tin disulfide/SiH van der Waals heterostructure / r²SCAN+rVV10 with HSE06 band edges (remark: unreliable, as it has next to no gap) / electron barrier from SiH into SnS$_{2}$ -2.28 eV
palladium diselenide/molybdenum disulfide van der Waals heterostructure / r²SCAN+rVV10 with HSE06 band edges / electron barrier from MoS$_{2}$ into PdSe$_{2}$ 0.409 eV
phosphorene/MoTeS van der Waals heterostructure / r²SCAN+rVV10 with HSE06 band edges / electron barrier from MoTeS into phosphorene 0.871 eV
molybdenum disulfide/ZrSeS van der Waals heterostructure / r²SCAN+rVV10 with HSE06 band edges / electron barrier from ZrSeS into MoS$_{2}$ 0.717 eV
In2Se3-up/HfSeS van der Waals heterostructure / r²SCAN+rVV10 with HSE06 band edges / electron barrier from HfSeS into In$_{2}$Se$_{3}$-up -0.657 eV
MoS2 on MoSeTe / r²SCAN+rVV10 with HSE06 band edges / electron barrier from MoSeTe into MoS$_{2}$ -0.682 eV
ZrSe3 on SnS2 / r²SCAN+rVV10 with HSE06 band edges / electron barrier from SnS$_{2}$ into ZrSe$_{3}$ 0.311 eV
MgAl2S4 on ZrS2 / r²SCAN+rVV10 with HSE06 band edges / electron barrier from ZrS$_{2}$ into MgAl$_{2}$S$_{4}$ 2.08 eV